Computed values

W3MoSe4S4 [P-6m2, no. 187]
functional: r2SCAN+rVV10
effective mass of conduction electrons within the a–b plane: 0.43 mₑ

PtAuTeO6 [C2/c, no. 15]
functional: r2SCAN
effective mass of electrons at an angle of 12° to [101]: 1.0 mₑ
effective mass of electrons at an angle of 22° to [10−1]: 2.0 mₑ
electron effective mass along [010]: 4.0 mₑ

Rb2HfAs2S6 [P-3, no. 147]
functional: r2SCAN+rVV10
effective mass of conduction electrons within the a–b plane: 2.8 mₑ
conduction-band effective mass along c: 1.9 mₑ

(SCl3)(AsF6) [P212121, no. 19]
functional: r2SCAN+rVV10
electron effective mass along [010]: 16 mₑ
conduction-band effective mass along c: 24 mₑ
me* along a: 37 mₑ

Ca3Mg2V3O12 [I41/acd]
functional: r2SCAN+U
effective mass of conduction electrons within the a–b plane: 34 mₑ
conduction-band effective mass along c: 12 mₑ

AuHfF6 [I4/mmm, no. 139]
functional: r2SCAN
effective mass of conduction electrons within the a–b plane: 1.6 mₑ
conduction-band effective mass along c: 0.80 mₑ

KTaS5 [P21/c, no. 14]
functional: r2SCAN
effective mass of electrons at an angle of 5° to [10−1]: 2.1 mₑ
electron effective mass along [010]: 2.6 mₑ
effective mass of electrons at an angle of 4° to [101]: 3.1 mₑ

CuNi2Ge4O12 [P-1, no. 2]
functional: r2SCAN+U
electron mass 26° off the a-axis: 5.3 mₑ
me* at 19° from the (010) plane normal: 13 mₑ
me* (9° from [001]): 40 mₑ

Ag2Ru2O7 [C2/m]
functional: r2SCAN
effective mass of electrons at an angle of 6° to [10−1]: 4.0 mₑ
effective mass of electrons at an angle of 13° to [101]: 5.1 mₑ
electron effective mass along [010]: 11 mₑ

Ca2MnO4 [I4/mmm, no. 139]
functional: r2SCAN+U
effective mass of conduction electrons within the a–b plane: 0.29 mₑ

Ag2Cd3Cl8 [C2/m]
functional: r2SCAN+rVV10
electron effective mass along [010]: 0.32 mₑ
me* (3° from [001]): 0.33 mₑ
electron eff. mass (3° off the (100) normal): 0.41 mₑ

MgCdBr4 [R-3m]
functional: r2SCAN+rVV10
effective mass of conduction electrons within the a–b plane: 0.33 mₑ
conduction-band effective mass along c: 0.49 mₑ